Simulation summary

1. amorphous In-Ga-Zn oxide (In:Ga:Zn = 4:1:1), In atom (bonded to 6 O; 3.97 Å from the defect) at an O vacancy holding two H (charge 0; as two H on metals; the missing O was bonded to 3 In and 1 Ga; nearest metals In at 2.2 Å, In at 2.2 Å, In at 2.2 Å, Ga at 2.3 Å and In at 3.1 Å): LAK on r2SCAN geometries (remark: such values missed their lab check, which had only other elements; a learned potential made the glass; the sign means little, as η is near 1) C_Q (e²qQ/h) of ¹¹⁵In 310 MHz
2. fluorinated silicate glass (SiOF) containing 7 at.% F (Si₃₆F₈O₆₈ cell), reaction Si-O + HF → Si-F + H-O of one molecule with one Si-O bond, one bond chosen as representative, 1.62 Å long, coordination 4 O at the attacked Si and 2 Si at the leaving O, angle at that O 150°: r2SCAN+rVV10 (remark: not checked against measurements; the glass is a bond-switching model) ΔE(free molecule + empty glass → pre-reaction complex) -0.37 eV
3. H-terminated Si(110) (one H per top-layer Si atom), reaction Si-H* + SiH3Cl → Si-SiH3* + HCl, 1.25 nm² surface unit cell, gas-phase pressure of 10 Pa: transition-state theory on ωB97M-V//r2SCAN+rVV10 (remark: r2SCAN+rVV10 missed its lab check on sticking probabilities; with estimated vibrations) lg(r_net / s⁻¹) per site, competing pathways excluded, T = 150 °C -26.8, lg(r_net / s⁻¹) per site, competing pathways excluded, T = 250 °C -21.6, lg(r_net / s⁻¹) per site, competing pathways excluded, T = 350 °C -17.9, lg(r_net / s⁻¹) per site, competing pathways excluded, T = 450 °C -15.3
4. initially clean NiAl(110) after adsorption of 17.3 Br atoms per nm², 0.92 nm² surface cell: r2SCAN+rVV10 (remark: a rebuilt layer, which a real surface needn't reach; from a provisional projection) back-bond strength as mean ICOHP before modification, Ni–Al bonds that stay intact at surface Ni bonding to 1 added Br -1.53 eV, average Ni-Al back-bond ICOHP after surface modification (unbroken bonds, surface Ni with 1 added Br) -1.70 eV
5. an isolated pair of neutral Zn and Re atoms, lowest electronic state found, head-on collision, by centre-of-mass energy: scalar-relativistic LDA (remark: not checked against measurements; lacks spin-orbit coupling, which matters here) r_min at 1 eV 2.042 Å, r_min at 3 eV 1.854 Å, r_min at 10 eV 1.609 Å, r_min at 30 eV 1.368 Å, r_min at 100 eV 1.100 Å
6. C (Fd-3m), O on C's site, neutral, 2 unpaired electrons: HSE06 (partly with r2SCAN force constants) + T-matrix and Boltzmann transport (remark: the same calculation in r2SCAN missed its lab check; leaves out scattering by the defect's spin or reorientation; from a small supercell, whose images affect the defect strongly) defect concentration at which κ_latt(300 K) is 10% below its defect-free value 2.2e+18 cm⁻³, defect concentration at which κ_latt(300 K) is 50% below its defect-free value 3.5e+19 cm⁻³
7. r-TiO₂ (rutile phase), C2 phase, epitaxially strained in the (100) plane to match MoO₂: r2SCAN+rVV10 (remark: not checked against measurements) O character of the VBM 0.92, Ti character of the VBM 0.08, Ti character of the CBM 0.92, O character of the CBM 0.08
8. non-crystalline In–Ga–Zn oxide with [In]:[Ga]:[Zn] = 4:2:3, O atom (bonded to 1 In and 2 Ga; 3.38 Å from the defect) at interstitial H (charge -1; as a hydroxyl; nearest metals Zn at 2.6 Å, In at 2.6 Å, In at 2.7 Å, Ga at 2.8 Å and Ga at 3.1 Å): DFT-r2SCAN (remark: not checked against measurements; a learned potential made the glass; it may ionize in a larger cell; metals trap two of the electrons, and in HSE06 such forms are almost never as stable as charge +1; without the cell's charged background, about 0.2 eV higher per unit of positive charge; with the core hole its sign may differ) ΔEB(O 1s, initial state) with respect to the pristine-film O average 0.18 eV, O 1s binding energy shift in the initial-state approximation, relative to the same atom without the defect -0.01 eV
9. gas-phase reaction HCN → CN + H: a collision-limit estimate on r2SCAN-D4//PBE0-D3(BJ) with Lindemann falloff (remark: not checked against measurements) upper bound on the rate constant as log10(k/s⁻¹), 300 °C, 100 Pa N₂ -36.9
10. gas-phase dissociative ionization e⁻ + AlMe2(GeH3) → AlMe2 + GeH3⁺ + 2 e⁻: PBE0-D3(BJ)//ωB97X-D3(BJ) (remark: not checked against measurements) 0 K thermochemical threshold energy 10.92 eV
11. defective monoclinic Hf₀.₂₅Zr₀.₇₅O₂ (P21/c) containing non-charge-compensated O vacancies, 6.25% of O sites, fully relaxed, single Zr₂₄Hf₈O₆₀ SQS: DFT (LDA) (remark: not checked against measurements) energy above the polar orthorhombic phase (Pca2_1) -28.9 meV per formula unit
12. amorphous GaZnO_x (Ga/Zn = 5/1), O atom (bonded to 3 Ga; to 3 Ga and 1 Zn without the defect; 2.51 Å from the defect) at an O vacancy holding one H (charge -1; as H on metal; the missing O was bonded to 3 Ga; nearest metals Ga at 1.3 Å, Ga at 2.0 Å, Ga at 2.4 Å, Ga at 3.0 Å and Ga at 3.5 Å): DFT-r2SCAN (remark: such values missed their lab check; a learned potential made the glass; metals trap two of the electrons, and in HSE06 such forms are almost never as stable as charge +1) ¹⁷O quadrupolar coupling constant C_Q 5.18 MHz, quadrupolar asymmetry 0.35
13. gas-phase reaction [FeI2]2 → 2 FeI2: a collision-limit estimate on ωB97M-V//PBE0-D3(BJ) (remark: not checked against measurements; spin-contaminated; a ground state's spin is unsure) upper-bound log10 k(p→∞) at 200 °C, with k in s⁻¹ 1.0, upper-bound log10 k(p→∞) at 300 °C, with k in s⁻¹ 4.1, upper-bound log10 k(p→∞) at 400 °C, with k in s⁻¹ 6.3
14. single gas-phase pair of neutral C and Zr atoms, lowest state found, E(AB) − E(A) − E(B): scalar-relativistic LDA (remark: not checked against measurements) interatomic potential at 0.125 Å 11111.3 eV, interatomic potential at 0.15 Å 8016.0 eV, interatomic potential at 0.2 Å 4674.5 eV, interatomic potential at 0.25 Å 3027.8 eV, interatomic potential at 0.3 Å 2026.4 eV, interatomic potential at 0.35 Å 1386.8 eV
15. Al (Fm-3m, cubic), cleavage fracture on a (111) plane decorated with As_Al substitutional defects, 1 As per 4 primitive in-plane unit cells (planar density 3.63 × 10¹⁴ cm⁻²), electrically neutral cell, fracture plane between layers initially 2.30 Å apart: DFT-r2SCAN rigid decohesion energy at an opening of 0.25 Å 0.113 J/m², rigid decohesion energy at an opening of 0.45 Å 0.311 J/m², rigid decohesion energy at an opening of 0.49 Å 0.354 J/m², rigid decohesion energy at an opening of 0.65 Å 0.523 J/m², rigid decohesion energy at an opening of 0.9 Å 0.754 J/m², rigid decohesion energy at an opening of 1.4 Å 1.089 J/m²
16. gas-phase DEA reaction GeCl₂I₂ + e⁻ → GeClI₂⁻ + Cl: PBE0-D3(BJ)//ωB97X-D3(BJ) (remark: not checked against measurements) 0 K thermochemical threshold energy -0.18 eV